| Compound | Case | Method | Remark | Result |
|---|---|---|---|---|
| bare (10$\bar{1}$0) surface of GaN | ordered monolayer of the carboxylic acid C7H6O2 (R-COOH → RCOO* + H*, R = phenyl, H* on a surface anion) | r2SCAN+rVV10 on rev-vdW-DF2 geometries | not checked against measurements; a small difference, which magnifies errors | reaction energy per added molecule (on going from 2.43 to 3.04 per nm², negative if favourable) -4.2 eV; reaction energy per added molecule (on going from 3.04 to 4.06 per nm², negative if favourable) -2.7 eV |
| free-standing θ-Al$_{2}$O$_{3}$($\bar{2}$01) slab (C2/m) with 6 cation layers | 11.8 × 2.9 × 5.6 Å cell setting, 2×1 lateral supercell, uptake of 2 H$_{2}$O per 41 Å² of each surface | r2SCAN on r2SCAN+rVV10 geometries | not checked against measurements; sensitive to the arrangement of H | magnitude of the difference between its faces' vacuum levels 0.01 eV |